Within rev-vdW-DF2, Al(N(CH3)2)Cp adsorbed on Al/Ir-terminated IrAl(110) is found to have a shortest bond from adsorbate Al to surface Ir of 2.51 Å, a shortest bond from adsorbate Al to surface Al of 2.57 Å, a shortest bond from adsorbate C to surface Ir of 2.22 Å, a shortest bond from adsorbate C to surface Al of 2.32 Å, a Al-N bond length within the adsorbate of 1.81 Å and a C-N bond length within the adsorbate of 1.45 Å.